Computed values

| crystal | case | theory | remark | interatomic distance from the attacked Hf center to the leaving-group O [Å] | d(Hf–S) between the attacked atom and the S from the molecule [Å] | separation between the incoming molecule's S and the transferred H [Å] | distance of the transferred hydrogen atom from the leaving oxygen atom [Å] |
|---|---|---|---|---|---|---|---|
| vitreous HfSiO4 | reaction Hf-O + H2S → Hf-SH + H-O of one molecule with one Hf-O bond, at one 2.02 Å bond picked as typical, with the attacked Hf bonded to 6 O, and the leaving O to 3 Hf at angles of 113° and 147° to the bond, in the product | r2SCAN+rVV10 | a learned potential made the glass; other bonds change too; the attacked bond doesn't fully break | 2.50 | 2.69 | 2.63 | 0.98 |